Computed values

At the r2SCAN+D4 level, the (130) surface of WO2I2 in I4/m shows a surface formation energy of 0.07 J m-2.
According to DFT (r2SCAN), the (011) face of orthorhombic ReWRu₂O₈ in Pnn2, No. 34 has a surface formation energy of 1.39 J m-2.
According to r2SCAN+rVV10, the (100) face of chalcopyrite cadmium tin arsenide has a surface formation energy of 0.73 J m-2.
At the DFT (r2SCAN) level, the (111) face of tetragonal CdNa₄OF₄ in P4/nmm, No. 129 shows a surface formation energy of 0.50 J m-2.
At the DFT (r2SCAN) level, the (023) face of orthorhombic ZrMgYN₃ in Cmcm, No. 63 shows a surface formation energy of 0.56 J m-2.
According to r2SCAN+rVV10, the (110) face of cubic Bi₄In₃CdLi in P4̄3m, No. 215 has a surface formation energy of 0.42 J m-2.
According to DFT (r2SCAN), the (211) face of tetragonal MoWB in P4/mbm, No. 127 has a surface formation energy of 3.23 J m-2.
According to DFT (r2SCAN), the (10-17) surface of YScO2 in R-3m has a surface formation energy of 1.18 J m-2.
At the DFT (r2SCAN) level, the (101̄1) face of rhombohedral Re₂TaC₂ in R3̄m, No. 166 shows a surface formation energy of 3.08 J m-2.
At the DFT (r2SCAN) level, the (120) surface of CoPd5Sb3 in Amm2 (no spin) shows a surface formation energy of 0.97 J m-2.
According to DFT (r2SCAN), the (202̄1) face of C14 Fe₂Hf in P6₃/mmc, No. 194 has a surface formation energy of 2.60 J m-2.
At the DFT (PBEsol) level, the (111) surface of FeNi3Ge4 in Pm shows a surface formation energy of 1.67 J m-2.
According to r2SCAN+rVV10, the (213̄1) face of rhombohedral Bi₄In₃ZnLi in R3m, No. 160 has a surface formation energy of 0.56 J m-2.
According to r2SCAN+rVV10, the (201) face of triclinic Tl₄Sb₄TeS₇ in P1, No. 1 has a surface formation energy of 0.27 J m-2.
According to r2SCAN+rVV10, the (010) surface of Cs2CaTe2 in Ibam has a surface formation energy of 0.19 J m-2.
According to r2SCAN+U+rVV10, the (011) surface of FeWBr3Cl3 in Pmma has a surface formation energy of 0.11 J m-2.
According to DFT (r2SCAN), the (101) face of tetragonal GaMg₂CuS₄ in I4̄, No. 82 has a surface formation energy of 0.76 J m-2.
According to DFT (r2SCAN), the (01-13) surface of Mg3Mn2Ge2Te7 in P3m1 (remark: may be polar) has a surface formation energy of 0.43 J m-2.
At the r2SCAN+rVV10 level, the (001) face of tetragonal Ga₂KSbSe₂ in P4̄m2, No. 115 (remark: may be polar) shows a surface formation energy of 0.86 J m-2.
According to DFT (r2SCAN), the (0001) face of hexagonal Ba₃SiSe₅ in P6₃mc, No. 186 (remark: perhaps lowered by a distortion) has a surface formation energy of 0.40 J m-2.
According to DFT (r2SCAN), the (011̄2) face of delafossite ScAgO₂ has a surface formation energy of 0.85 J m-2.
At the DFT (r2SCAN) level, the (10-10) surface of ScCr6IrTe12 in P-31m shows a surface formation energy of 0.55 J m-2.
At the r2SCAN+rVV10 level, the (011̄5) face of rhombohedral ReHgCl₆ in R3, No. 146 (remark: may be polar) shows a surface formation energy of 0.27 J m-2.
According to DFT (r2SCAN), the (112̄) face of monoclinic MoFeLa₂O₆ in P2₁/c, No. 14 has a surface formation energy of 1.20 J m-2.